When Ge5Si3 (space group Pmm2) (+0.75% [100] uniaxial strain) is calculated with GGA-PBEsol, the strain energy is 0.518 meV per atom and the axial stress under uniaxial loading (tensile positive) is 1.028 GPa.
We ran PET-OMAD-S (machine-learned potential) on PdCu5 (space group C2/m) ((010) biaxial strain, ε = +1.6%) and found that its strain energy is 4.574 meV per atom and its half-trace of the in-plane stress tensor (compression negative) is 3.802 GPa.
We ran SevenNet-0 (machine-learned potential) on FeNiHf2O6 (space group R3) ((0001) biaxial strain, ε = +3%) and found that its strain energy is 16.59 meV per atom and its half-trace of the in-plane stress tensor (compression negative) is 7.575 GPa.
When CuPt-ordered InGaSb2 ((0001) biaxial strain, ε = +1.2%) is calculated with PET-OMat-S (machine-learned potential), the strain energy is 2.492 meV per atom and the half-trace of the in-plane stress tensor (compression negative) is 0.970 GPa.
When TaNbFe4In2 (space group R-3m) ((0001) biaxial strain, ε = -1.2%) is calculated with PET-OMAD-S (machine-learned potential), the strain energy is 4.885 meV per atom and the half-trace of the in-plane stress tensor (compression negative) is -4.775 GPa.
When GaBNP (space group P-6m2) (+1.6% [11-20] uniaxial strain) is calculated with PBE+D3(BJ), the strain energy is 4.187 meV per atom and the axial stress under uniaxial loading (tensile positive) is 5.683 GPa.
We ran PET-OMAD-S (machine-learned potential) on cubic SrTiO3 (space group Pm-3m) (+0.5% biaxial strain in the (001) plane) and found that its strain energy is 0.665 meV per atom and its half-trace of the in-plane stress tensor (compression negative) is 1.790 GPa.
When ZnO (space group F-43m) (-4.5% biaxial strain in the (110) plane) is calculated with SCAN, the strain energy is 31.73 meV per atom and the half-trace of the in-plane stress tensor (compression negative) is -8.771 GPa.
When Sb2Se2Te (space group R-3m) ((0001)-plane biaxial strain: +2%, cell clamped out of plane) is calculated with PBE+D3(BJ), the strain energy is 7.318 meV per atom and the half-trace of the in-plane stress tensor (compression negative) is 2.051 GPa.
We ran GGA-PBEsol on Rb2AgInCl6 double perovskite ((001)-plane biaxial strain: -1.5%, cell clamped out of plane) and found that its strain energy is 3.529 meV per atom and its half-trace of the in-plane stress tensor (compression negative) is -1.307 GPa.
We ran PET-OMat-S (machine-learned potential) on TlAl2CAs (space group P4mm) (+3% biaxial strain in the (001) plane, other dimensions held) and found that its strain energy is 16.84 meV per atom and its half-trace of the in-plane stress tensor (compression negative) is 4.019 GPa.
We ran PET-MAD-S 1.6 (machine-learned potential) on rutile TiO2 (space group P42/mnm) (+4.5% shear strain between [001] and [100]) and found that its strain energy is 8.036 meV per atom and its shearing stress (τ) is 5.479 GPa.
When spinel CoCr2O4 ((001) biaxial strain, ε = -2.4%) is calculated with MACE-MPA-0 (machine-learned potential), the strain energy is 8.917 meV per atom and the half-trace of the in-plane stress tensor (compression negative) is -5.697 GPa.
We ran PET-MAD-S 1.6 (machine-learned potential) on Cd2SnGeO6 (space group R3) (+1% biaxial strain in the (0001) plane, other dimensions held) and found that its strain energy is 3.533 meV per atom and its half-trace of the in-plane stress tensor (compression negative) is 4.848 GPa.
We ran MACE-MPA-0+D3(BJ) (machine-learned potential) on Zn2PCl (space group P3m1) ((0001) biaxial strain, ε = -1.2%) and found that its strain energy is 2.973 meV per atom and its half-trace of the in-plane stress tensor (compression negative) is -1.812 GPa.
When GaAl2P3 (space group I-4m2) (-1% biaxial strain in the (100) plane) is calculated with MACE-MPA-0 (machine-learned potential), the strain energy is 2.280 meV per atom and the half-trace of the in-plane stress tensor (compression negative) is -1.764 GPa.
We ran PET-OMat-S (machine-learned potential) on Ti5CN4 (space group C2/m) (+1.5% [001]/[010] shear strain) and found that its strain energy is 1.236 meV per atom and its shearing stress (τ) is 2.694 GPa.
When Ga2AlAs3 (space group Imm2) (+1.6% [010] uniaxial strain) is calculated with PET-OMat-S (machine-learned potential), the strain energy is 1.855 meV per atom and the axial stress under uniaxial loading (tensile positive) is 1.560 GPa.
We ran WC on Sr2ScNbO6 (space group Amm2) (-3% biaxial strain in the (010) plane) and found that its strain energy is 23.69 meV per atom and its half-trace of the in-plane stress tensor (compression negative) is -9.897 GPa.
We ran r²SCAN on δ-WN (+3.6% [1-100] uniaxial strain) (remark: doubtful) and found that its strain energy is 21.91 meV per atom.
When CsH2PO4 (space group P21/m) (-4.5% uniaxial strain along [001]) is calculated with r²SCAN, the strain energy is 3.653 meV per atom and the axial stress under uniaxial loading (tensile positive) is -1.955 GPa.
We ran PBEsol+D3(BJ) on a nanosheet of CaSn3O4 (ε_biax = +3% in plane) and found that its strain energy is 11.77 meV per atom and its average in-plane stress (tensile positive) is 1.542 N/m.
When MgI2 (space group R-3m) ((0001) biaxial strain, ε = +1.5%) is calculated with r2SCAN+rVV10, the strain energy is 2.782 meV per atom and the half-trace of the in-plane stress tensor (compression negative) is 0.866 GPa.
When ScAlN2 (space group P-3m1) (+0.75% biaxial strain in the (0001) plane) is calculated with GGA-PBEsol, the strain energy is 1.798 meV per atom and the half-trace of the in-plane stress tensor (compression negative) is 4.116 GPa.
We ran MACE-MPA-0 (machine-learned potential) on SrMnBi2 (space group I-4m2) (+1.5% [110] uniaxial strain) and found that its strain energy is 0.963 meV per atom and its axial stress under uniaxial loading (tensile positive) is 0.672 GPa.
We ran PBE+D3(BJ) on WZrS4 (space group P-6m2) (+3% biaxial strain in the (0001) plane, other dimensions held) and found that its strain energy is 25.26 meV per atom and its half-trace of the in-plane stress tensor (compression negative) is 6.562 GPa.
When AuCuSn2 (space group Pmma) (+1.5% [100]/[001] shear strain) is calculated with PET-OMat-S (machine-learned potential), the strain energy is 0.396 meV per atom and the shearing stress (τ) is 0.373 GPa.
We ran MACE-MPA-0 (machine-learned potential) on a nanosheet of CdCl2 (ε_biax = +1% in plane) and found that its strain energy is 0.943 meV per atom and its average in-plane stress (tensile positive) is 0.333 N/m.
We ran GGA-PBEsol on SiC (space group P3m1) ((0001) biaxial strain, ε = -0.75%) and found that its strain energy is 2.328 meV per atom and its half-trace of the in-plane stress tensor (compression negative) is -4.626 GPa.
When a sheet of C (-2% uniaxial strain in its plane, at right angles to a shortest lattice vector) is calculated with non-SCC DFTB+LJ (tight binding) (remark: doubtful: the k-mesh, or the interpolation on it, may be too coarse), the strain energy is 12.34 meV per atom and the in-plane uniaxial stress (+ tensile, − compressive) is -7.884 N/m.
We ran PET-OMAD-S (machine-learned potential) on Ge3SiO8 (space group C2/m) (-2.4% uniaxial strain along [100], other dimensions held) and found that its strain energy is 5.221 meV per atom and its axial stress under uniaxial loading (tensile positive) is -8.008 GPa.
We ran MACE-MPA-0 (machine-learned potential) on Mg4VN4 (space group P-43m) (-2.4% biaxial strain in the (001) plane) and found that its strain energy is 12.87 meV per atom and its half-trace of the in-plane stress tensor (compression negative) is -7.235 GPa.